Computed values

ordered W₀.₇₅Mo₀.₂₅O₃ (space group Cmmm, #65), +4.5% shear deformation between [001] and [100] by PET-OMat-S (machine-learned potential) -> energy relative to the unstrained cell 6.504 meV/atom, shear stress 3.075 GPa
NbWTe₄, two-dimensional structure, uniaxial strain ε_xx = +1%, x ∥ shortest lattice vector by DFT (LDA) -> energy relative to the unstrained cell 0.630 meV/atom, uniaxial stress, positive in tension 0.769 N/m
LiNbO₃ (space group P2₁/c, #14), -1.5% axial strain in the [100] direction by DFT-PBEsol -> energy relative to the unstrained cell 0.472 meV/atom, uniaxial stress, positive in tension -0.867 GPa
NbP (space group I4₁md, #109), ε_biax = +1.5% in the (100) plane by DFT-PBE -> energy relative to the unstrained cell 6.875 meV/atom, mean in-plane stress, positive in tension 4.456 GPa